compound, symmetry, system, functional, remark, result
chalcopyrite CdGeAs2, I-42d, "W substituting for Ge, 1 in 8", LDA, "doubtful: the moment doesn't fit the electron count, so bands are partly filled on this k-mesh", calculated highest occupied to lowest unoccupied eigenvalue gap 0.000 eV
hexagonal LiO, -, "Mg_{Li} center (site 2 of 2), 1 out of 16", DSH, -, calculated highest occupied to lowest unoccupied eigenvalue gap 1.409 eV; net spin magnetization integrated over the cell 1 μB; maximum local spin moment 0.139 μB
trigonal KFeMo₂O₈, P3̄, "neutral Vac_{Mo} center, 36-atom simulation cell", r2SCAN, -, calculated highest occupied to lowest unoccupied eigenvalue gap 1.112 eV
tetragonal In₃Ga₂AlSb₆, P4̄m2, -, BEEF-vdW, -, calculated highest occupied to lowest unoccupied eigenvalue gap 0.000 eV
BaPt2P3, P21/c, -, r2SCAN, -, calculated highest occupied to lowest unoccupied eigenvalue gap 0.177 eV
Ga2Al2AsSb3, Cm, "neutral Al-on-Ga antisite (site 4 of 4), 48-atom cell", PBEsol, doubtful: it relaxed to a cell whose proportions differ from the given one's by over 8%, calculated highest occupied to lowest unoccupied eigenvalue gap 0.000 eV
monoclinic TeAsI, C2/m, "Se_{As} center, 1 out of 12", r2SCAN+D3(BJ), -, calculated highest occupied to lowest unoccupied eigenvalue gap 0.000 eV
monoclinic Cd₃Zn₂S₂Se₃, Cm, "As_{Se} center (next to 1 Cd and 3 Zn), 1 out of 9", B3LYP, -, calculated highest occupied to lowest unoccupied eigenvalue gap 0.000 eV
cubic Ba₂OsInO₆, Fm3̄m, "La_{Ba} center, 1 out of 8", SCAN0, not the ground state, calculated highest occupied to lowest unoccupied eigenvalue gap 1.293 eV; net spin magnetization integrated over the cell 11 μB; maximum local spin moment 2.215 μB
In4Al4P7As, P2, "Sn substituting for P (site 3 of 5), 1 in 14", PBEsol, -, calculated highest occupied to lowest unoccupied eigenvalue gap 0.000 eV
triclinic Ba₂LaRuO₆, P1̄, "As_{O} center (site 3 of 3), 1 out of 18", HSE06, not the ground state, calculated highest occupied to lowest unoccupied eigenvalue gap 0.615 eV; net spin magnetization integrated over the cell 8 μB; maximum local spin moment 1.830 μB
Ga4Se3S, C2/m, "Bi substituting for S, 1 in 4", HSE06+D3(BJ), -, calculated highest occupied to lowest unoccupied eigenvalue gap 0.000 eV
monoclinic InGa₄NAs₄, Cm, -, GAM, -, calculated highest occupied to lowest unoccupied eigenvalue gap 0.000 eV
tetragonal K₂FeGeTe₄, I4̄2m, "neutral Vac_{Fe} center, 32-atom simulation cell", LDA, "doubtful: the moment doesn't fit the electron count, so bands are partly filled on this k-mesh", calculated highest occupied to lowest unoccupied eigenvalue gap 0.000 eV
orthorhombic Al₂PAs, Pca2₁, "neutral Vac_{P} center, 32-atom simulation cell", Hartree-Fock, -, calculated highest occupied to lowest unoccupied eigenvalue gap 5.777 eV
post-perovskite MgGeO₃, Cmcm, "Fe_{Ge} center, Fe doping level: 25%", MS1, -, calculated highest occupied to lowest unoccupied eigenvalue gap 1.651 eV
monoclinic In₃N₂P, Cc, -, r2SCAN+D3(BJ)-ATM, -, calculated highest occupied to lowest unoccupied eigenvalue gap 0.000 eV
monoclinic Na₂NiPbO₄, P2/m, -, HSEsol, -, calculated highest occupied to lowest unoccupied eigenvalue gap 2.003 eV; maximum local spin moment 1.704 μB
trigonal LaNiO₆At, P312, "neutral Fᵢ center, 27-atom simulation cell", PBEsol, -, calculated highest occupied to lowest unoccupied eigenvalue gap 0.000 eV
trigonal MgHg₂Zn₃Te₆, P3m1, "neutral Vac_{Te} center (site 5 of 6), 48-atom simulation cell", mTASK, -, calculated highest occupied to lowest unoccupied eigenvalue gap 0.183 eV
orthorhombic CdHg₃SeTe₃, Amm2, "neutral Seᵢ center, 32-atom simulation cell", PBEsol, -, calculated highest occupied to lowest unoccupied eigenvalue gap 0.040 eV
tetragonal RbMg₄Sb₃, P4/mmm, "neutral Vac_{Sb} center (4-fold site), 32-atom simulation cell", HSE06, -, calculated highest occupied to lowest unoccupied eigenvalue gap 0.000 eV; maximum local spin moment 0.080 μB
In2Al2AsSb3, Cm, "Te substituting for As (next to 3 Al and 1 In), 1 in 6", mBEEF, -, calculated highest occupied to lowest unoccupied eigenvalue gap 0.000 eV
L12 Pd₃Sn, -, "W_{Sn} center, 1 out of 8", HSE06, -, calculated highest occupied to lowest unoccupied eigenvalue gap 0.000 eV
tetragonal Hg₂STe, I4̄2d, "Br_{S} center, 1 out of 8", MS1, -, calculated highest occupied to lowest unoccupied eigenvalue gap 0.000 eV
hexagonal Na₂AuSn₃, P6₃/mmc, "neutral Vac_{Na} center (16-fold site), 24-atom simulation cell", HSE06, -, calculated highest occupied to lowest unoccupied eigenvalue gap 0.000 eV
trigonal MgCd₅S₂Te₄, P3m1, "P_{Te} center (site 3 of 4), 1 out of 12", HSE06, -, calculated highest occupied to lowest unoccupied eigenvalue gap 0.000 eV
orthorhombic BaCu₂SnSe₄, Ama2, "In_{Sn} center, 1 out of 4", HSE06, "doubtful: a missing or small moment may come from starting with too little spin, or none", calculated highest occupied to lowest unoccupied eigenvalue gap 0.000 eV
rhombohedral GaS, R3̄m, "vanadium-on-S substitution, V doping level: 25%", r2SCAN+D3(BJ)-ATM, "doubtful: the moment doesn't fit the electron count, so bands are partly filled on this k-mesh", calculated highest occupied to lowest unoccupied eigenvalue gap 0.000 eV
monoclinic In₅P₃AsSb, Cm, "neutral Vac_{P} center (site 2 of 3), 30-atom simulation cell", rev-vdW-DF2, -, calculated highest occupied to lowest unoccupied eigenvalue gap 0.000 eV
rhombohedral Y₃ScO₆, R3̄, "Ag_{Y} center, 1 out of 12", CAM-B3LYP, -, calculated highest occupied to lowest unoccupied eigenvalue gap 5.146 eV
CaRuO4, I41, -, HSE06, -, calculated highest occupied to lowest unoccupied eigenvalue gap 2.045 eV; maximum local spin moment 0.949 μB